Computed values

When cubic TaFe4Co (F-43m, No. 216) is calculated with r²SCAN, the ε″ (interband, 0.5 eV) is 65, the ε″ (interband, 0.75 eV) is 63, the ε″ (interband, 1 eV) is 42, the ε″ (interband, 1.25 eV) is 39, the ε″ (interband, 1.5 eV) is 38 and the ε″ (interband, 2 eV) is 29.
We ran r²SCAN on cubic AgMg3Se4 (Pm-3m, No. 221) and found that its ε″ (interband, 3 eV) is 0.22 and its ε″ (interband, 5 eV) is 8.4.
We ran r²SCAN on Sr3Ga3Ge2 (Cmcm) and found that its ε″ (interband, 0.5 eV) is 13, its ε″ (interband, 0.75 eV) is 19, its ε″ (interband, 1 eV) is 17, its ε″ (interband, 1.25 eV) is 19, its ε″ (interband, 1.5 eV) is 16 and its ε″ (interband, 2 eV) is 18.
When rhombohedral La6CoRhIr2 (R3, No. 146) is calculated with r²SCAN, the ε″ (interband, 3 eV) is 15 and the ε″ (interband, 5 eV) is 7.3.
We ran r²SCAN on Fe3Ga (Pm-3n) and found that its ε″ (interband, 0.5 eV) is 44, its ε″ (interband, 0.75 eV) is 30, its ε″ (interband, 1 eV) is 23, its ε″ (interband, 1.25 eV) is 20, its ε″ (interband, 1.5 eV) is 22 and its ε″ (interband, 2 eV) is 20.
We ran r²SCAN on beta-DyAl3 (R-3m, No. 166) and found that its ε″ (interband, 0.5 eV) is 67, its ε″ (interband, 0.75 eV) is 46, its ε″ (interband, 1 eV) is 39, its ε″ (interband, 1.25 eV) is 32, its ε″ (interband, 1.5 eV) is 31 and its ε″ (interband, 2 eV) is 32.
When monoclinic Zr5Co2 (C2/c, No. 15) is calculated with r²SCAN, the ε″ (interband, 3 eV) is 17 and the ε″ (interband, 5 eV) is 9.5.
We ran r²SCAN on CoNi2CuN (P4/mmm) and found that its ε″ (interband, 3 eV) is 8.7 and its ε″ (interband, 5 eV) is 9.5.
When cubic CaRu4P12 (Im-3, No. 204) is calculated with r²SCAN, the ε″ (interband, 0.5 eV) is 23, the ε″ (interband, 0.75 eV) is 22, the ε″ (interband, 1 eV) is 15, the ε″ (interband, 1.25 eV) is 7.9, the ε″ (interband, 1.5 eV) is 7.3 and the ε″ (interband, 2 eV) is 4.2.
When tetragonal Sc5Mg4Hf (P4/mmm, No. 123) is calculated with r²SCAN, the ε″ (interband, 0.5 eV) is 56, the ε″ (interband, 0.75 eV) is 43, the ε″ (interband, 1 eV) is 36, the ε″ (interband, 1.25 eV) is 25, the ε″ (interband, 1.5 eV) is 19 and the ε″ (interband, 2 eV) is 15.
When orthorhombic Y2AgZn3 (Fmmm, No. 69) is calculated with r²SCAN, the ε″ (interband, 0.5 eV) is 69, the ε″ (interband, 0.75 eV) is 49, the ε″ (interband, 1 eV) is 24, the ε″ (interband, 1.25 eV) is 17, the ε″ (interband, 1.5 eV) is 16 and the ε″ (interband, 2 eV) is 9.3.
We ran r²SCAN on Zr2RuGe2 (C2/m) and found that its ε″ (interband, 0.5 eV) is 40, its ε″ (interband, 0.75 eV) is 42, its ε″ (interband, 1 eV) is 29, its ε″ (interband, 1.25 eV) is 23, its ε″ (interband, 1.5 eV) is 20 and its ε″ (interband, 2 eV) is 21.
When Ta3Ru2 (P4/mmm) is calculated with r²SCAN, the ε″ (interband, 0.5 eV) is 83, the ε″ (interband, 0.75 eV) is 60, the ε″ (interband, 1 eV) is 41, the ε″ (interband, 1.25 eV) is 34, the ε″ (interband, 1.5 eV) is 32 and the ε″ (interband, 2 eV) is 19.
When rhombohedral ScCu9Sn2 (R-3m, No. 166) is calculated with r²SCAN, the ε″ (interband, 3 eV) is 11 and the ε″ (interband, 5 eV) is 7.2.
When orthorhombic Mg5Au6Al (Immm, No. 71) is calculated with r²SCAN, the ε″ (interband, 3 eV) is 3.2 and the ε″ (interband, 5 eV) is 2.8.
We ran r²SCAN on hexagonal ScNi3Al2 (P6/mmm, No. 191) and found that its ε″ (interband, 0.5 eV) is 64, its ε″ (interband, 0.75 eV) is 40, its ε″ (interband, 1 eV) is 29, its ε″ (interband, 1.25 eV) is 23, its ε″ (interband, 1.5 eV) is 21 and its ε″ (interband, 2 eV) is 12.
When CuGa (Pnma) is calculated with r²SCAN, the ε″ (interband, 0.5 eV) is 49, the ε″ (interband, 0.75 eV) is 50, the ε″ (interband, 1 eV) is 41, the ε″ (interband, 1.25 eV) is 36, the ε″ (interband, 1.5 eV) is 32 and the ε″ (interband, 2 eV) is 38.
When monoclinic Ni3PdGe4 (Pm, No. 6) is calculated with r²SCAN, the ε″ (interband, 3 eV) is 15 and the ε″ (interband, 5 eV) is 11.
When Au3Zn5 (Cmmm) is calculated with r²SCAN, the ε″ (interband, 0.5 eV) is 69, the ε″ (interband, 0.75 eV) is 37, the ε″ (interband, 1 eV) is 27, the ε″ (interband, 1.25 eV) is 26, the ε″ (interband, 1.5 eV) is 22 and the ε″ (interband, 2 eV) is 15.
We ran r²SCAN on antiperovskite Lu3AlC (Pm-3m, No. 221) and found that its ε″ (interband, 0.5 eV) is 26, its ε″ (interband, 0.75 eV) is 21, its ε″ (interband, 1 eV) is 17, its ε″ (interband, 1.25 eV) is 16, its ε″ (interband, 1.5 eV) is 14 and its ε″ (interband, 2 eV) is 13.
We ran r²SCAN on orthorhombic BaCu3Al2 (Cmcm, No. 63) and found that its ε″ (interband, 0.5 eV) is 81, its ε″ (interband, 0.75 eV) is 49, its ε″ (interband, 1 eV) is 35, its ε″ (interband, 1.25 eV) is 26, its ε″ (interband, 1.5 eV) is 18 and its ε″ (interband, 2 eV) is 18.
We ran r²SCAN on tetragonal ordered Mg1.5Zn0.5Au (P4/mmm, No. 123) and found that its ε″ (interband, 0.5 eV) is 90, its ε″ (interband, 0.75 eV) is 57, its ε″ (interband, 1 eV) is 54, its ε″ (interband, 1.25 eV) is 49, its ε″ (interband, 1.5 eV) is 35 and its ε″ (interband, 2 eV) is 10.
When Sc2Zr2BiAs (I4mm) is calculated with r²SCAN, the ε″ (interband, 3 eV) is 11 and the ε″ (interband, 5 eV) is 11.
We ran r²SCAN on La2RhSi (Amm2) and found that its ε″ (interband, 3 eV) is 12 and its ε″ (interband, 5 eV) is 7.9.